Computed values

rhombohedral GeBiTe$_3$ [R-3], on the lattice of GeSbTe3
functional: rVV10
remark: without LO-TO splitting
highest-frequency Γ mode without LO–TO splitting: 266 1/cm

tetragonal V$_5$Pt$_3$ [P-4m2]
functional: hybrid DFT (HSE06)
remark: without LO-TO splitting
highest-frequency Γ mode without LO–TO splitting: 326 1/cm

tetragonal double perovskite Sr$_2$GaSbO$_6$
functional: DFT (PBEsol)
remark: without LO-TO splitting
highest-frequency Γ mode without LO–TO splitting: 751 1/cm

triclinic Cu$_2$HgBrCl$_2$I [P1]
functional: PET-OMat-S (machine-learned potential)
remark: without LO-TO splitting
highest-frequency Γ mode without LO–TO splitting: 220 1/cm

B2 PdIn, +2% biaxial strain in the (111) plane
functional: hybrid DFT (HSE06)
remark: without LO-TO splitting
highest-frequency Γ mode without LO–TO splitting: 150 1/cm

orthorhombic GaBiO$_4$ [Cmmm]
functional: SevenNet-l3i5 (machine-learned potential)
remark: without LO-TO splitting
highest-frequency Γ mode without LO–TO splitting: 609 1/cm

rhombohedral Ga$_2$AlB$_2$P$_5$ [R3m]
functional: DFT (PBEsol)
remark: without LO-TO splitting
highest-frequency Γ mode without LO–TO splitting: 749 1/cm

trigonal ScGaWO$_6$ [P-31c]
functional: MACE-MPA-0+D3(BJ) (machine-learned potential)
remark: without LO-TO splitting
highest-frequency Γ mode without LO–TO splitting: 787 1/cm